PBEsol gives SbGaAs2 in Cm a formation energy of 0.0 eV/atom.
Experiment gives LaOCl (P4/nmm) a formation enthalpy of -1018.8 kJ/mol (tetragonal, 298 K). SevenNet-0 (machine-learned potential) gives LaOCl in P4/nmm a formation energy of -3.2 eV/atom.
In the lab, SnO2 (rutile, P42/mnm) shows a formation enthalpy of -138.8 kcal/mol. revPBE+D3(BJ) gives SnO2 in C2/c (remark: doubtful: it includes the strain energy of another functional's geometry) a formation energy of -1.3 eV/atom.
PBE predicts that ordered Sc0.5Al0.5N in R3m has a formation energy of -1.4 eV/atom.